A Hg_i^{×} center in triclinic Hg2Cd5Se7 (space group P1, no. 1) (28-atom supercell) was studied in ωB97X, where its computed largest eigenvalue gap in the neighborhood of the Fermi level equals 4.261 eV and its computed HOMO-LUMO energy gap ΔE_HL equals 4.261 eV.

Within RS-DDH, a V_K^{×} center in tetragonal potassium manganese chloride (space group I4/mcm, no. 140) (30-atom supercell) is found to have a computed largest eigenvalue gap in the neighborhood of the Fermi level of 2.946 eV, a computed HOMO-LUMO energy gap ΔE_HL of 0.955 eV, a M_tot per cell of 1 μ_B and a maximum site-projected spin moment of 4.489 μ_B.

A Cd_Zn center in monoclinic ZnCaTeO5 (space group C2/c, no. 15) (substituted fraction x = 1/4) was studied in mBJ, where its computed largest eigenvalue gap in the neighborhood of the Fermi level equals 3.542 eV and its computed HOMO-LUMO energy gap ΔE_HL equals 3.542 eV.

Within HSE06, trigonal Fe2CaBa3O9 (space group P-3m1, no. 164) is found to have a computed largest eigenvalue gap in the neighborhood of the Fermi level of 1.917 eV, a computed HOMO-LUMO energy gap ΔE_HL of 1.917 eV and a maximum site-projected spin moment of 2.736 μ_B.

An Au_Zn center (site 1 of 2) in willemite (zinc silicate) (substituted fraction x = 1/12) was studied in HSE06, where its computed largest eigenvalue gap in the neighborhood of the Fermi level equals 1.988 eV, its computed HOMO-LUMO energy gap ΔE_HL equals 1.825 eV, its M_tot per cell equals 1 μ_B and its maximum site-projected spin moment equals 0.436 μ_B. When undoped Zn2SiO4 (willemite, R-3) is measured, the band gap is 5.4 eV.

Within HSE06, rhombohedral HgCd6Se7 (space group R3m, no. 160) is found to have a computed largest eigenvalue gap in the neighborhood of the Fermi level of 1.003 eV and a computed HOMO-LUMO energy gap ΔE_HL of 1.003 eV.

Within DD-RSH-CAM, Zr substituting for Cu in chalcopyrite CuGaS2 (space group I-42d) (1 in 8) is found to have a computed largest eigenvalue gap in the neighborhood of the Fermi level of 1.847 eV, a computed HOMO-LUMO energy gap ΔE_HL of 0.000 eV and a maximum site-projected spin moment of 0.608 μ_B. Experiment gives undoped CuGaS2 (I-42d) a band gap of 2.4 eV.

Within SCAN0, a Se_Si center in α-cristobalite silica (space group P41212, no. 92) (substituted fraction x = 1/8) is found to have a computed largest eigenvalue gap in the neighborhood of the Fermi level of 6.349 eV and a computed HOMO-LUMO energy gap ΔE_HL of 6.349 eV. As measured, undoped SiO2 (amorphous) has a band gap of 9.3 eV (photoconductivity).

Within HSE06, Pb substituting for Al (site 3 of 3) in Ag3InAl2Se6 (space group I-4) (1 in 4) is found to have a computed largest eigenvalue gap in the neighborhood of the Fermi level of 1.189 eV and a computed HOMO-LUMO energy gap ΔE_HL of 0.000 eV.

A S_O center (site 2 of 4) in monoclinic barium tellurate (space group P21/c, no. 14) (substituted fraction x = 1/32) was studied in r²SCAN (remark: doubtful: the cell isn't fully relaxed), where its computed largest eigenvalue gap in the neighborhood of the Fermi level equals 2.930 eV and its computed HOMO-LUMO energy gap ΔE_HL equals 2.930 eV.

Within HSE06, rhombohedral Zn6SSe5 (space group R3, no. 146) is found to have a computed largest eigenvalue gap in the neighborhood of the Fermi level of 2.492 eV and a computed HOMO-LUMO energy gap ΔE_HL of 2.492 eV.

A V_Se^{×} center (site 4 of 4) in triclinic Pb5Mg2Se7 (space group P-1, no. 2) (28-atom supercell) was studied in HISS+SOC (remark: doubtful), where its computed largest eigenvalue gap in the neighborhood of the Fermi level equals 0.266 eV.

A Sr_Rb center (12-fold site) in cubic CrRb3H6 (space group Fm-3m, no. 225) (substituted fraction x = 1/12) was studied in HSE06 (remark: doubtful: the k-mesh, or the interpolation on it, may be too coarse), where its computed largest eigenvalue gap in the neighborhood of the Fermi level equals 3.864 eV.

wurtzite boron phosphide (space group P63mc, no. 186) was studied in AM05, where its computed largest eigenvalue gap in the neighborhood of the Fermi level equals 0.881 eV and its computed HOMO-LUMO energy gap ΔE_HL equals 0.881 eV. In the lab, BP (sphalerite) shows a band gap of 2.1 eV (298 K, approximate).

SeS2 (space group P1) was studied in HSE06+D3(BJ), where its computed largest eigenvalue gap in the neighborhood of the Fermi level equals 2.228 eV and its computed HOMO-LUMO energy gap ΔE_HL equals 2.228 eV.

La substituting for Th in K2SrThSe4 (space group P2/m) (1 in 4) was studied in HSE06, where its computed largest eigenvalue gap in the neighborhood of the Fermi level equals 2.920 eV and its computed HOMO-LUMO energy gap ΔE_HL equals 0.000 eV.